zinc-blende AsGa, Mg replacing Ga complexed with Si replacing Ga ($\mathrm{Mg_{Ga}}$–$\mathrm{Si_{Ga}}$), charge 0, Cs symmetry, local vibrational mode: the 3rd highest of 6
functional: RPBE at r2SCAN's lattice
harmonic frequency calculated in the 64-atom host supercell with one k-point: 375 cm^-1